{"compound": "rhombohedral Au4LaMgZn2", "space_group": "R-3m", "system": "(10-10) face, film 6.4 angstroms in thickness", "method": "vdW-DF-cx", "workfunction [eV]": 3.94}
{"compound": "Ag3Cu7", "space_group": "P4/mmm", "system": "(110) surface, 8.0 Å film", "method": "PET-MAD-S 1.6 (machine-learned potential)", "surface energy σ [J/m^2]": 1.38}
{"compound": "super-Cmcm InSb", "system": "In-site Mn (site 2 of 2), site fraction 1/12", "method": "r2SCAN meta-GGA", "remark": "doubtful: the cells may differ in a second way, such as a distortion that only some of them made, so their differences needn't come from the stated change", "near-Fermi-level density of states (DOS, window half-width ≈ 0.4 eV) [states/eV per atom]": 0.351}
{"compound": "CGaMo2 MAX phase", "space_group": "P63/mmc", "system": "Mo-site Bi, site fraction 1/16", "method": "r2SCAN-L", "near-Fermi-level density of states (DOS, window half-width ≈ 0.4 eV) [states/eV per atom]": 0.613}
{"compound": "orthorhombic CaIn4Ir", "space_group": "Pmma", "system": "(001) face, film 14.9 angstroms in thickness", "method": "r2SCAN+SOC", "workfunction [eV]": 3.48}
{"compound": "tetragonal Cl5Cs2MoO", "space_group": "I4mm", "system": "(100) face, film 7.2 angstroms in thickness", "method": "GGA-PBEsol", "IP [eV]": 5.34}
{"compound": "RuNi4Ga5", "space_group": "P4/mmm", "system": "(110) surface, 4.2 Å film", "method": "r2SCAN meta-GGA", "near-Fermi-level density of states (DOS, window half-width ≈ 0.2 eV) [states/eV per atom]": 0.683}
{"compound": "trigonal ClSe13Y21", "space_group": "P3", "method": "HSE06 hybrid DFT", "near-Fermi-level density of states (DOS, window half-width ≈ 0.4 eV) [states/eV per atom]": 0.567}
{"compound": "C2Y3", "system": "(11-20) film, thickness of about 7 Å, with substitution of the outermost Y by Sc", "method": "GGA-PBEsol", "workfunction [eV]": 2.78}
{"compound": "rhombohedral In7Te10", "space_group": "R32", "system": "In-site Mo (site 1 of 3), site fraction 1/14", "method": "r2SCAN meta-GGA", "remark": "doubtful: a missing or small moment may come from starting with too little spin, or none", "ΔE_sub [eV]": 3.35}
{"compound": "tetragonal AgHf", "space_group": "P4/nmm", "system": "(001) face, film 19.6 angstroms in thickness", "method": "HSE06 hybrid DFT", "calculated band-gap energy [eV]": 0.00}
{"compound": "orthorhombic AgAu11Nb4", "space_group": "Amm2", "system": "intermediate pair configuration", "method": "GGA-PBEsol", "near-Fermi-level density of states (DOS, window half-width ≈ 0.4 eV) [states/eV per atom]": 0.541, "binding energy E_b of the defect pair (negative for attraction) [eV]": -0.009}
{"compound": "Bi2OS2", "space_group": "C2/m", "system": "sheet, 1 layer", "method": "r2SCAN+D3(BJ)", "cleaving energy [J/m^2]": 0.45}
{"compound": "hexagonal Pd6Si4Zr", "space_group": "P-6m2", "system": "Pd-site Cd (11-fold site), site fraction 1/36", "method": "rev-vdW-DF2", "remark": "doubtful: it includes the strain energy of another functional's geometry", "ΔE_sub [eV]": 1.90}
{"compound": "monoclinic BrHK2O", "space_group": "P21/m", "system": "(010) face, film 4.2 angstroms in thickness", "method": "GGA-PBEsol", "calculated band-gap energy [eV]": 3.40}
{"compound": "WMoS3Se", "space_group": "P2/m", "system": "sheet, 1 layer", "method": "r2SCAN+D3(BJ)", "calculated band-gap energy [eV]": 1.74}
{"compound": "tetragonal Ni6PdPt2", "space_group": "P42/mnm", "system": "(100) face, film 3.8 angstroms in thickness", "method": "GGA-PBEsol", "surface energy σ [J/m^2]": 2.56}
{"compound": "Zr2ZnSi", "space_group": "Amm2", "system": "neutral Zr vacancy (next to 3 Si and 4 Zn), 28-atom cell", "method": "N12", "near-Fermi-level density of states (DOS, window half-width ≈ 0.4 eV) [states/eV per atom]": 0.718}
{"compound": "rhombohedral MgO3Sn", "space_group": "R3c", "system": "(11-20) face, film 10.5 angstroms in thickness", "method": "TASK", "electron affinity χ [eV]": 4.33}
{"compound": "orthorhombic Cu5Pd2Rh", "space_group": "Fmmm", "system": "Rh-site Pt, site fraction 1/4", "method": "GGA-PBEsol", "ΔE_sub [eV]": -0.80}
{"compound": "Mn3N2", "space_group": "I4/mmm", "system": "Bi substituting for Mn (5-fold site), 1 in 24", "method": "GGA-PBEsol", "near-Fermi-level density of states (DOS, window half-width ≈ 0.4 eV) [states/eV per atom]": 0.648, "spin polarisation in the vicinity of the Fermi level [%]": -15.48, "total spin magnetic moment of the cell [μ_B]": 7.656, "maximum local spin moment [μ_B]": 2.634}
{"compound": "orthorhombic AlP3Si", "space_group": "Pnma", "system": "(001) face, film 9.1 angstroms in thickness", "method": "DFT-LDA", "electron affinity χ [eV]": 5.10}
{"compound": "hexagonal InSn", "space_group": "P-6m2", "system": "In-site Ga, site fraction 1/18", "method": "HSE06 hybrid DFT", "remark": "doubtful", "near-Fermi-level density of states (DOS, window half-width ≈ 0.4 eV) [states/eV per atom]": 0.437}
{"compound": "monoclinic CuInY4", "space_group": "P21/m", "system": "Y-site Sc (12-fold site), site fraction 1/16", "method": "r2SCAN meta-GGA", "near-Fermi-level density of states (DOS, window half-width ≈ 0.4 eV) [states/eV per atom]": 0.867}
{"compound": "rhombohedral BrSbSr2", "space_group": "R-3m", "system": "(11-20) face, film 7.1 angstroms in thickness", "method": "HSE06 hybrid DFT", "calculated band-gap energy [eV]": 0.87}
{"compound": "orthorhombic Br2IZr", "space_group": "Amm2", "system": "neutral vacancy on the Br sublattice (site 1 of 3), periodic cell with 32 atoms", "method": "r2SCAN+D3(BJ)", "calculated gap between the highest occupied and lowest unoccupied levels [eV]": 0.000}
{"compound": "trigonal Cd2MgO6Zn3", "space_group": "P31m", "method": "GGA-PBEsol", "harmonic average of the effective mass of holes over crystal directions [m0]": 0.411}
{"compound": "hexagonal GaIn2Mg6", "space_group": "P-62m", "method": "WC", "remark": "doubtful", "near-Fermi-level density of states (DOS, window half-width ≈ 0.4 eV) [states/eV per atom]": 0.314}
{"compound": "In2GaV3C3Ge3", "system": "sheet", "method": "GGA-PBEsol", "remark": "doubtful", "workfunction [eV]": 4.03}
{"compound": "orthorhombic ordered HfSn0.5Ge0.5O4", "space_group": "Cmm2", "system": "Sn-site Ga, site fraction 1/4", "method": "r2SCAN meta-GGA", "ΔE_sub [eV]": 1.60}
{"compound": "tetragonal CuGa4La2Rh3", "space_group": "P-4m2", "system": "Ga-site Sn (site 2 of 3), site fraction 1/16", "method": "HSE06 hybrid DFT", "ΔE_sub [eV]": 0.16}
{"compound": "Ru3CoAl4", "space_group": "I4/mmm", "system": "(100) surface, 4.2 Å film", "method": "GGA-PBEsol", "magnetic moment [μ_B/atom]": 0.27}